Within rev-vdW-DF2, the dissociation of adsorbed IrCl2 into adsorbed IrCl and Cl on Ir(111) is found to have an Ir-Cl separation at the saddle point for the dissociating bond of 3.67 angstrom, a modulus of the imaginary harmonic frequency of the transition structure on a rigid slab of 36 cm^-1, a net atomic Bader charges summed over the adsorbate in the transition state of -0.45 e and a zero-point vibrational energy correction to the forward reaction barrier of -0.01 eV.
IrCl3* + H* → IrCl2* + HCl* on the Si-terminated IrSi(011) surface (b < a < c) was studied in rev-vdW-DF2 (remark: a lower path, on which other bonds change too, may exist), where its Ir-Cl separation at the saddle point for the dissociating bond equals 3.68 angstrom, its Cl···H distance in the TS geometry (bond making) equals 1.49 angstrom, its modulus of the imaginary harmonic frequency of the transition structure on a rigid slab equals 335 cm^-1, its net atomic Bader charges summed over the adsorbate in the transition state equals -1.25 e and its zero-point vibrational energy correction to the forward reaction barrier equals -0.10 eV.